Computed values

Task: estimate the DFT-r2SCAN result for Ba<sub>2</sub>ZrTaO<sub>6</sub> [Fm-3m].
Answer: lattice parameter a 8.297 Å, calculated density 7.474 g/cc, mean nearest-neighbour (NN) spacing 2.216 Å and mean nearest-neighbour (NN) distance of barium for a coordination number of 12 2.934 Å

Q: What does vdW-DF-cx give for gold substituting for nickel (next to 4 Fe and 8 Ni) in FeCo<sub>2</sub>Ni<sub>2</sub> [I4mm] (dopant: Au, 25%)?
A: The density of states N(E) averaged over approximately E<sub>F</sub> ± 0.4 eV is 1.045 states/eV per atom, the spin polarisation in the vicinity of the Fermi level is -54.05 %, the net spin magnetisation per cell is 13.43 μB and the maximum local spin moment is 2.642 μB.

Task: estimate the DFT-r2SCAN result for the (1 0 0) face of Rh<sub>5</sub>Pt<sub>2</sub> [I4/mmm] (5.4 Å thick film) (remark: doubtful: the cells may differ in a second way, such as a distortion that only some of them made, so their differences needn't come from the stated change).
Answer: surface energy 2.33 J/m2

Q: What does MACE-MPA-0 (machine-learned potential) give for MgAc<sub>2</sub>O<sub>4</sub> [I4/mmm]?
A: The second-order elastic constant C<sub>44</sub> is 69.31 GPa, the Hill-averaged Poisson ratio is 0.254, the longitudinal sound velocity v<sub>l</sub> (polycrystalline) is 5.058 km s⁻¹, the polycrystalline shear wave velocity is 2.903 km s⁻¹ and the Debye temperature derived from elastic moduli is 390.2 K.

Q: What does EV93 give for a neutral indium antisite on the selenium site (site 7 of 8) in In<sub>7</sub>GaSe<sub>8</sub> [P3m1] (calculated in a cell of 48 atoms) (remark: doubtful)?
A: The net spin magnetisation per cell is 0.375 μB and the maximum local spin moment is 0.024 μB.

Q: What does DFT-r2SCAN give for zinc substituting for gallium (site 3 of 5) in InGa<sub>5</sub>As<sub>4</sub>Sb<sub>2</sub> [Pmm2] (1 out of 10)?
A: The calculated gap between the highest occupied and lowest unoccupied levels is 0.000 eV.

Q: What does rVV10 give for a sheet of PtTeCl<sub>2</sub> [P-1] (1 layer thick)?
A: The hole conductivity effective mass (directional harmonic mean) is 1.742 mₑ.

Task: estimate the r²SCAN+SOC result for niobium substituting for tantalum (site 2 of 4) in Ta<sub>4</sub>WTiC<sub>6</sub> [P3m1] (1 out of 16) (remark: doubtful: the cells may differ in a second way, such as a distortion that only some of them made, so their differences needn't come from the stated change).
Answer: density of states N(E) averaged over approximately E<sub>F</sub> ± 0.4 eV 0.297 states/eV per atom

Q: What does DFT-PBEsol give for ZnAlGaSe2S2 [P222]?
A: The V/N is 21.7 Å^3/atom.

Q: What does DFT-HSE06 give for the (1 0 0) face of GdTe<sub>2</sub> (gadolinium ditelluride) [P4/nmm] (8.8 Å thick film)?
A: The magnetic moment per atom is 2.33 μ_B/atom.

Task: estimate the DFT-PBEsol result for Ir substituting for Hf in Hf2Ge [I4/mcm] (1 in 16).
Answer: energy of substitution 1.16 eV

Q: What does PBEsol+U give for HoTlS<sub>2</sub> [R-3m] (remark: not the ground state)?
A: The density of states N(E) averaged over approximately E<sub>F</sub> ± 0.2 eV is 1.125 states/eV per atom, the mean Fermi speed is 1.223 10⁵ m/s, the spin polarisation in the vicinity of the Fermi level is -86.71 % and the maximum local spin moment is 3.662 μB.

Q: What does SevenNet-l3i5 (machine-learned potential) give for cadmium substituting for yttrium in M'-type yttrium tantalate (1 out of 4)?
A: The energy of substitution is 7.98 eV.

Task: estimate the DFT-PBEsol result for a neutral phosphorus vacancy in Ba<sub>2</sub>ScP<sub>2</sub> [C2/c] (calculated in a cell of 30 atoms).
Answer: density of states N(E) averaged over approximately E<sub>F</sub> ± 0.4 eV 0.686 states/eV per atom

Q: What does DFT-PBEsol give for antimony substituting for selenium in Pb<sub>2</sub>Cd<sub>2</sub>S<sub>3</sub>Se [R-3m] (1 out of 4)?
A: The energy of substitution is 2.08 eV.

Q: What does SevenNet-l3i5 (machine-learned potential) give for Fe<sub>5</sub>Co<sub>6</sub>Ga [Immm]?
A: The ΔE<sub>f</sub> is -0.13 eV atom⁻¹.

Task: estimate the MACE-MPA-0 (machine-learned potential) result for antimony substituting for tellurium in Ge<sub>7</sub>S<sub>2</sub>Se<sub>4</sub>Te [R3m] (1 out of 4).
Answer: energy of substitution 0.68 eV

Q: What does DFT-PBEsol give for Ti<sub>3</sub>NbAl<sub>12</sub> [Im-3m]?
A: The V/N is 15.5 Å^3/atom.

Q: What does HSE03 give for WAs<sub>2</sub> (tungsten diarsenide) [C2/m]?
A: The density of states N(E) averaged over approximately E<sub>F</sub> ± 0.4 eV is 0.300 states/eV per atom.

Q: What does r²SCAN+SOC give for the (0 1 0) face of NaCa<sub>3</sub>Bi<sub>2</sub>H [Immm] (9.4 Å thick film)?
A: The surface energy is 0.68 J/m2.

Q: What does DFT-PBEsol give for Fe<sub>3</sub>Co<sub>8</sub>Ni<sub>2</sub> [C2/m] (remark: doubtful)?
A: The density of states N(E) averaged over approximately E<sub>F</sub> ± 0.4 eV is 1.113 states/eV per atom.

Task: estimate the optB88-vdW result for the (11-20) face of LaTaSi<sub>3</sub> [P6<sub>3</sub>/mmc] (9.3 Å thick film).
Answer: workfunction 4.51 eV

Q: What does DFT-HSE06 give for rhodium substituting for iridium (next to 8 Ir and 4 Ni) in Ir<sub>3</sub>Ni<sub>4</sub> [I4/mmm] (1 out of 15)?
A: The energy of substitution is -0.01 eV.

Task: estimate the DFT-PBEsol result for HfIrCoAl [F-43m].
Answer: magnetic moment per atom 0.25 μ_B/atom

Task: estimate the optB86b-vdW result for cadmium substituting for indium (site 1 of 5) in In<sub>7</sub>GaAs<sub>7</sub>Sb [Cm] (1 out of 14) (remark: doubtful: it includes the strain energy of another functional's geometry).
Answer: energy of substitution 0.61 eV

Task: estimate the DFT-PBEsol result for a neutral zinc vacancy (site 3 of 6) in MgZn<sub>6</sub>O<sub>7</sub> [R3m] (42-atom supercell, referenced to the pure elements).
Answer: E<sub>f</sub> 5.61 eV

Q: What does DFT-PBEsol give for a neutral Zn vacancy (next to 1 S) in HgZn4STe4 [Cm] (30-atom cell, from the pure elements) (remark: doubtful)?
A: The E<sub>f</sub> is 2.28 eV.

Task: estimate the DFT (LDA) result for Re substituting for Cu (site 1 of 2) in kesterite Cu2ZnGeS4 [I-4] (1 in 10) (remark: doubtful: it includes the strain energy of another functional's geometry).
Answer: energy of substitution 3.50 eV

Q: What does DFT-r2SCAN give for Mn substituting for Cu in Ag5Cu [P-3m1] (1 in 4)?
A: The lattice parameter a is 2.875 Å, the c-axis length is 13.89 Å, the mean dopant-site bond length (CN = 12) is 2.812 Å and the relative change in volume per atom is 1.095 %.

Task: estimate the DFT-PBEsol result for Sr3NbAl2O9 [P-3m1].
Answer: density of states N(E) averaged over approximately E<sub>F</sub> ± 0.4 eV 0.348 states/eV per atom, polycrystalline shear modulus in the Voigt-Reuss-Hill approximation 102.7 GPa, E<sub>VRH</sub> 257.0 GPa, second-order elastic constant C<sub>11</sub> 311.9 GPa, second-order elastic constant C<sub>12</sub> 106.1 GPa and second-order elastic constant C<sub>13</sub> 97.61 GPa

Task: estimate the DD-RSH-CAM result for platinum substituting for silicon in pyrochlore-type indium disilicate (1 out of 8).
Answer: calculated largest energy gap near the Fermi level 4.884 eV and calculated gap between the highest occupied and lowest unoccupied levels 4.884 eV

Q: What does HSE06+D3(BJ) give for Cl substituting for Te (next to 1 As and 2 Sb) in SbAsTe3 [Pnma] (1 in 24)?
A: The calculated largest energy gap near the Fermi level is 0.360 eV and the calculated gap between the highest occupied and lowest unoccupied levels is 0.000 eV.